First-principles data

At the r²SCAN level, the Al-Cd pair (Al_Ga–Cd_Ga) in gallium mononitride (charge state -1) shows a N Bader charge (one atom, 1.2 Å from the defect center) of -1.79 e, a ⟨q_Bader⟩ over 2 N atoms at 2.5 Å from the defect centre of -1.81 e, a ⟨q_Bader⟩ over 2 N atoms at 2.7 Å from the defect centre of -1.59 e, a Ga Bader charge (one atom, 2.7 Å from the defect center) of 1.61 e, a N Bader charge (one atom, 3.3 Å from the defect center) of -1.80 e and a Ga Bader charge (one atom, 3.5 Å from the defect center) of 1.61 e.

According to r2SCAN on r2SCAN+rVV10 geometries, an N atom (in CH5InN; bonded to 2 H and In; accepting an H bond from O) of the adsorbed product of the step O-InMe2* + NH3 → O-InMe(NH2)* + CH4 (earlier: InMe3 binds at O-H and loses Me as CH4) on low-cristobalite SiO2 (101) facet terminated by single silanols at 4.9/nm² (adsorbate coverage of 0.61 per nm²) (remark: the product may have lower forms) has a N Bader charge (ground state) of -1.32 e, a Bader charge of N with the core hole (hole charge included) of -1.24 e and a ΔN_Bader of the adsorbate (core-hole state minus ground state, overestimates charge transfer) of 0.19.